First-principles data

| Crystal | Symmetry | System | Theory | Remark | Result | lab value |
|---|---|---|---|---|---|---|
| Pd5ScTe | P4/mmm, #123 | - | r2SCAN | - | rigidity modulus 43 GPa; elastic modulus (E) 116 GPa | - |
| GaGdNi2 | Pmma, #51 | - | r2SCAN | - | E_form -0.52 eV per atom | - |
| H5NiSr2 | I4mm, #107 | - | r2SCAN+rVV10 | - | magnetization M 0.00 μB/atom | - |
| ScWTc2 | Fm-3m | - | r2SCAN | - | V/N 15.6 Å³/atom | - |
| N4YZr4 | I4/m, #87 | (100)-oriented surface | r2SCAN | - | surface energy per unit area 1.86 J/m² | - |
| RuSi2 | Cmce, #64 | - | derived from HSE06, and from the study of doping limits (r2SCAN, against HSE06's band edges) | - | energy difference between the n-type and p-type doping limits 1.67 eV | - |
| Pt5Be4Cd | P4/mmm | - | LDA | - | V/N 12.0 Å³/atom | - |
| PtIn6Ga2O8 | Fm-3m | - | an optimally tuned hybrid (PBE-based, with a spin-orbit correction) | - | calculated difference between the minimum direct gap and the fundamental gap with the optimally tuned hybrid functional 0.05 eV | - |
| Sc3As2Se | Immm | (103) surface | r2SCAN | - | work function φ 3.43 eV | - |
| Er3NiSn2 | Pnma, #62 | (101)-oriented surface | RPBE | - | O adsorption energy (RPBE) -3.48 eV; RPBE Ead(CO) -2.56 eV; RPBE adsorption energy difference ΔE_O − ΔE_CO -0.92 eV | - |
| VMoC | P3m1 | interstitial H | r2SCAN | - | H–host binding energy for a single guest atom 0.13 eV; volume change on inserting one H atom 2.5 Å^3; Δμ_tot of the cell upon incorporation of a single H atom 0.00 μ_B | - |
| Ba8AuBi5 | I-4 | - | r2SCAN+rVV10 | - | bulk elastic modulus 27 GPa | - |
| 1T-TiTe2 | P-3m1 | (0001) surface, slab: large | learned potential, on a structure that it relaxed and DFT didn't | - | MLIP adsorption energy of H (MLIP-relaxed structure, no DFT relaxation) 0.84 eV | - |
| TbPdGe | Imm2 | neutral Pd vacancy | r2SCAN | 4f moments left out | vacancy-induced change in total magnetic moment 0.00 μ_B | - |
| CaAl2O4 | P4122 | - | an estimate of Ce³⁺'s light (r2SCAN+U ΔSCF and a learned potential's force constants, scaled to measurement) | - | estimated Ce³⁺ 5d–4f photoluminescence (PL) energy 2.07 eV | - |
| AgAlTe2 | I-42d, #122 | - | G0W0 with the Wannier-Mott model (from r2SCAN) | with the binding by the Wannier-Mott model | calculated optical gap E_opt from G_0W_0 plus the Bethe-Salpeter equation 2.28 eV; lowest direct exciton energy (G0W0+BSE) 2.28 eV | band gap 2.2 eV (chalcopyrite) |
| CuLaOSe | P4/nmm, #129 | - | an optimally tuned hybrid with spin-orbit coupling | - | calculated band gap Eg 2.98 eV | band gap 2.8 eV (direct) |
| NiSn3Sr | I4mm, #107 | (112)-oriented surface | RPBE | - | O adsorption energy (RPBE) 0.15 eV; RPBE Ead(CO) -1.40 eV; RPBE adsorption energy difference ΔE_O − ΔE_CO 1.55 eV | - |
| C3TiZr2 | P-3m1, #164 | - | r2SCAN | - | ρ_calc 6.09 g/cm3; E_hull (compound itself excluded from the hull) 56 meV/atom; atomization energy per atom 7.42 eV per atom; density of states at the Fermi level 0.13 per eV per atom | - |
| GdAG (Al5Gd3O12) | - | - | BEEF-vdW | - | maximum local magnetic moment 6.84 μ_B; μ0M 0.00 T; ferromagnetic stabilization energy relative to the lowest competing magnetic order -1 meV per magnetic atom | - |
| CuIrY | Imma, #74 | (110)-oriented surface | r2SCAN+rVV10 | - | work function φ 3.49 eV | - |
| GaGeO3 | P-31m | Ga on Ge's site | the study of a defect (r2SCAN, against HSE06's band edges, with one trapped carrier's self-interaction removed) | - | defect formation enthalpy at mid-gap EF under the growth conditions most favourable to the defect 1.29 eV | - |
| CaNbO4 | P-1, #2 | (011)-oriented surface | r2SCAN | may be polar | surface energy per unit area 0.88 J/m² | - |
| Fe4Co5Ge | C2/m | (100) surface | r2SCAN | - | surface energy per unit area 2.31 J/m² | - |
| KS2Sc | R-3m, #166 | - | r2SCAN | - | magnetization M 0.00 μB/atom | - |
| D88 Si3Zr5 | - | Al interstitial | r2SCAN | - | volume change on inserting one Al atom 16.0 Å^3; Δμ_tot of the cell upon incorporation of a single Al atom 0.00 μ_B | - |
| AlRhTi2 | I4/mmm, #139 | (100)-oriented surface | r2SCAN | - | surface energy per unit area 1.85 J/m² | - |
| CaHf4N6 | Cmcm, #63 | - | HSE06 | - | calculated direct band gap 1.51 eV; calculated SOC-corrected band gap 1.51 eV | - |
| GaNi2 | P63/mmc, #194 | (11-24)-oriented surface, no spin | r2SCAN | - | surface energy per unit area 1.92 J/m² | - |
| CuF6Sr2 | Cmce, #64 | - | r2SCAN+U+rVV10 | - | calculated direct band gap 4.19 eV | - |
| Ge7Na2Rh12 | P-6, #174 | He interstitial | r2SCAN | - | He–host binding energy for a single guest atom -1.78 eV; volume change on inserting one He atom 5.8 Å^3; Δμ_tot of the cell upon incorporation of a single He atom 0.00 μ_B | - |
| BiN9 | P-1, #2 | - | r2SCAN+rVV10 | - | calculated direct band gap 2.51 eV | - |